crystal & case & functional & remark & result \\
\hline
Σ3 (112)[1-10] symmetric tilt grain boundary of CsCl-structured RuAl with B in interstitial sites & 4.59 at/nm² of solute & r2SCAN & - & d_min(B-Ru) 1.96 Å; d_min(B-Al) 2.09 Å; net Bader charge of the B solute atom -0.94 e; segregation-induced normal expansion of the grain boundary, relative to the undecorated boundary 0.35 Å \\
boron at the Σ7 twist grain boundary on the (0001) plane of hcp ruthenium & interstitial, 0.75 solute atoms/nm² & r2SCAN & the solute changed the boundary's structure & d_min(B-Ru) 2.07 Å; net Bader charge of the B solute atom -0.08 e; segregation-induced normal expansion of the grain boundary, relative to the undecorated boundary 0.06 Å \\